formula, space group, system, theory, remark, calculated band gap [eV]
Y2ScAu2, P4/mbm, -, r²SCAN, -, 0.00
BaNiGa3, I4mm, "(100) surface plane, 4.4 Å thick layer", GAM, -, 0.00
Ca2SnSe4, Pbam, "(010) surface, 11.7 Å film", TASK, -, 1.33
ScZr5Ru4, P4/mmm, "(101) surface, 12.7 Å film", r²SCAN, -, 0.00
SrCa3Se4, Pm-3m, -, HSEsol, -, 2.88
MgAuZn2, I4/mmm, "(100) surface plane, 8.1 Å thick layer", HISS+SOC, -, 0.00
Ag4Hg2Sn2Se3S5, P1, -, SCAN, doubtful: the gap is so narrow that the bands may be crossed or inverted, 0.11
BaYPd2Ga2, P-3m1, "(11-20) surface, 6.8 Å film", HSE06, -, 0.00
TaIrCu2Ni2, Imm2, -, r²SCAN, -, 0.00
CaPtAl2, -, "(11-20)-cut slab, ~9 Å thick, indexed on the ordered crystal's axes, outermost Al replaced by In", HISS, -, 0.00
Ta3Ru2Al, P4/mmm, "(110) surface plane, 4.2 Å thick layer", HSE12s+SOC, -, 0.00
Sc3Co2Pd, P4/mmm, "(110) surface plane, 4.4 Å thick layer", HSE06, -, 0.00
In4P3Sb, R3m, "(11-20) surface plane, 4.3 Å thick layer", PBEsol, -, 1.60
FeIn2Se4, I-42m, -, HSE06, -, 1.40
NbV6Mo2, -, "(001)-cut slab, ~9 Å thick, indexed on the ordered crystal's axes, outermost V replaced by Cr", HSE06, -, 0.00
K2NaUCl6, Fm-3m, -, HSE06, -, 2.12